At the transition-state theory with Eckart tunneling on r²SCAN-D4//ωB97X-D3(BJ) level, the gas-phase reaction Si(CH3)3(NHSi(CH3)3) + cyclo[OSiH2OSiH2OSiH2] → Si(CH3)3(NHSiH2OSiH2OSiH2OSi(CH3)3) (second reactant: a molecular model of a siloxane ring of three Si; surface modeled: silica) (remark: not checked against measurements) shows a log10 of the rate constant in cm³ molecule⁻¹ s⁻¹ (100 °C, high-pressure limit) of -32.9, a log10 of the rate constant in cm³ molecule⁻¹ s⁻¹ (200 °C, high-pressure limit) of -29.6, a log10 of the rate constant in cm³ molecule⁻¹ s⁻¹ (300 °C, high-pressure limit) of -27.4 and a log10 of the rate constant in cm³ molecule⁻¹ s⁻¹ (400 °C, high-pressure limit) of -25.8.
According to B2GP-PLYP-D3(BJ)//ωB97X-D3(BJ), the dipolar dissociation (DD) channel e⁻ + SnOBr → O⁻ + [SnBr]⁺ + e⁻ (gas phase) (remark: not checked against measurements) has a thermochemical threshold energy at 0 K of 8.94 eV.
At the transition-state theory on rev-vdW-DF2//r²SCAN+rVV10 level, the ligand transfer Cl* + HCOOH → HCOO* + HCl, which hands HCOO to a top Mg atom (originally bonded to 5 Cl) on MgCl$_{2}$(10$\bar{1}$4) (cell area 1.56 nm²) (remark: r2SCAN+rVV10 missed its lab check on barriers; a lower path may exist; the products lie above the transition state) shows a log10 of the rate of crossing the barrier in s⁻¹ (from the gas at 1 Torr, per free site, 150 °C) of 4.1, a log10 of the rate of crossing the barrier in s⁻¹ (from the gas at 1 Torr, per free site, 250 °C) of 3.5, a log10 of the rate of crossing the barrier in s⁻¹ (from the gas at 1 Torr, per free site, 350 °C) of 3.1, a log10 of the rate constant of crossing the barrier in s⁻¹ (from the adsorbed state, 150 °C) of 5.1, a log10 of the rate constant of crossing the barrier in s⁻¹ (from the adsorbed state, 250 °C) of 6.6 and a log10 of the rate constant of crossing the barrier in s⁻¹ (from the adsorbed state, 350 °C) of 7.6.
According to transition-state theory on ωB97M-V//r²SCAN+rVV10, the reaction [C6H5N]H* + Hf(NEtMe)4 → [C6H5N]Hf(NEtMe)3* + HNEtMe (Hf(NEtMe)4 = tetrakis(ethylmethylamido)hafnium) at a full inhibitor layer of aniline (bound by aniline + OH* → C6H6N* + H2O; 4.2 per nm²), less one molecule per cell, on amorphous HfO$_{2}$ film surface with an areal OH density of 6.7/nm² (10 Pa gas pressure, 1.19 nm² cell) (remark: not checked against measurements; one patch of a glass that a learned potential made; with estimated vibrations) has a log10 of the reverse rate constant in s⁻¹ (250 °C) of 8.6, a Arrhenius activation energy of desorption of the gaseous product (250 °C) of 0.26 eV, a log10 of the rate constant of desorption of the gaseous product in s⁻¹ (250 °C) of 10.4 and a log10 of the reaction probability per collision (250 °C) of -8.4.
According to ωB97M-V//PBE0-D3(BJ), the gas-phase reaction GeH3(OH) → GeH2(OH) + H has a bond dissociation enthalpy at 298 K of 343.0 kJ/mol, a Gibbs energy of reaction at 298 K and 1 bar of 308 kJ/mol, a Gibbs energy of reaction at 500 K and 1 bar of 283 kJ/mol and a Gibbs energy of reaction at 700 K and 1 bar of 257 kJ/mol.
At the r²SCAN+rVV10 level, Y adatom on free-standing graphene with a tetravacancy (one C and its three nearest neighbours removed) (remark: this method missed its lab check) shows a binding energy (at its deepest site, against the free atom, positive if bound) of 5.93 eV, an energy relative to the free atom (at the transition state for passing through) of -4.89 eV, an energy relative to bulk Y (at its deepest site) of -1.59 eV, an energy relative to bulk Y (at the transition state for passing through) of -0.55 eV, an energy relative to an adatom on the pristine sheet (at its deepest site) of -4.18 eV and an energy relative to an adatom on the pristine sheet (at the transition state for passing through) of -3.14 eV.
At the a collision-limit estimate on ωB97M(2)//PBE0-D3(BJ) level, the gas-phase reaction FeCpEt(CO)2 → FeCpEt(CO) + CO (remark: not checked against measurements; a ground state's spin is unsure) shows a log10 of an upper bound on the high-pressure rate constant in s⁻¹ (200 °C) of 0.4, a log10 of an upper bound on the high-pressure rate constant in s⁻¹ (300 °C) of 3.4 and a log10 of an upper bound on the high-pressure rate constant in s⁻¹ (400 °C) of 5.5.
At the r²SCAN on HSE06 geometries level, the ($\mathrm{Vac_{N}}$ + $\mathrm{Vac_{Ga}}$) complex in alpha-GaN (charge +3, spin 3/2, about Cs symmetry, nucleus: N with 3 Ga at 1.93 to 1.94 Å, with the most spin, mean of 3 alike) (remark: a state with opposed spins is lower; the ground state is unsure; in a test radical the isotropic part was over 25% off the all-electron value) shows an isotropic ¹⁴N hyperfine coupling a of 19.7 MHz and an axial ¹⁴N hyperfine coupling b (A∥ = a + 2b) of 12.7 MHz.
According to ωB97M-V//ωB97X-D3(BJ), dissociative electron attachment to gas-phase SiH$_{3}$Br yielding Br⁻ and SiH$_{3}$ (remark: not checked against measurements) has a thermochemical threshold energy at 0 K of 0.67 eV.
At the RPBE//r²SCAN+rVV10 level, the reaction Cl* + H* → HCl(g) (recombinative desorption) at neighbouring atoms of two dimers in one row (Ge-Cl and Ge-H) on otherwise clean Ge (001)-2×1 surface with −1.5% in-plane lattice strain (surface supercell of 2.48 nm²) (remark: r2SCAN+rVV10 missed its lab check on barriers) shows an activation barrier of 1.13 eV, a reverse barrier (from the adsorbed products) of 0.04 eV and an overall barrier (largest rise from any state to a later one, desorption included) of 1.13 eV.
According to RPBE on rescaled PBEsol geometries, the step along [011] on the (100) surface of Pb (space group Fm$\bar{3}$m, #225) (no reconstruction, monolayer-high, from the (9 $\bar{1}$ 1) vicinal surface with 15.7 Å wide terraces) (remark: rough, as it depends on the slab's thickness; such dipoles came out smaller than the few measured ones) has a step dipole moment per period (positive if it lowers the work function) of 0.038 D.
At the r²SCAN+rVV10 level, Hf$_{0.5}$Zr$_{0.5}$O$_{2}$ (polar orthorhombic Pca2₁) doped with Ca on 3.12% of the cation sublattice and charge-balanced by vacancies on 1.56% of O sites (Zr$_{16}$Hf$_{15}$CaO$_{63}$ SQS (one configuration), (001) film strained biaxially by -2%, collective polarization reversal, anions crossing the cation planes, Pbcm-mediated) shows a volume per cation site (at the transition state) of 32.55 Å³ and a computed band gap (at the transition state) of 3.76 eV.
According to BEEF-vdW on rev-vdW-DF2 geometries, an ordered monolayer of the phosphonic acid C6H7O3P (R-PO(OH)2 → RPO3* + H2, R = phenyl) on clean TiN(100) (3.2 molecules per square nanometre, with 2 in the computational cell) (remark: not checked against measurements) has a reaction energy per molecule (from the uncoated surface and the gas, negative if favourable) of -3.06 eV and a work function of the uncoated surface of 3.14 eV.
According to PBE0-D3(BJ), gaseous SiCl3(NMe2) has a dipole moment of 2.54 D, a HOMO energy of -7.22 eV, a computed HOMO-LUMO gap of 6.89 eV, a zero-point energy of 233.0 kJ/mol, a standard entropy at 298 K of 413 J/(mol K) and a harmonic wavenumber of the strongest infrared band of 584 cm-1.
At the r²SCAN + a Boltzmann-Landauer line model level, a polycrystalline C11b WSi2 interconnect line with a 0.5 nm nonconducting liner (trench depth = 2 × width, 295 K, diffuse wall scattering, grains as long as the line is wide) (remark: not checked against measurements; some of the line model's inputs missed their lab checks; the grain boundaries' resistance may depend on the cell; the grain boundaries' resistance may not be converged; another form of a grain boundary would change it) shows a resistance per length (8 nm wide trench) of 30000 Ω/μm, a resistance per length (10 nm wide trench) of 14600 Ω/μm, a resistance per length (15 nm wide trench) of 4090 Ω/μm, a resistance per length (20 nm wide trench) of 1700 Ω/μm and a resistance per length (50 nm wide trench) of 115 Ω/μm.
According to PBEsol, $\mathrm{Fe_{i}}$ in beta-Si$_{3}$N$_{4}$ (q = +1, spin state 2S = 3) has a distance from Fe to N (the 6 nearest N) of 2.43 Å and a stretching force constant between Fe and N (the 6 nearest N) of -0.1 eV/Å².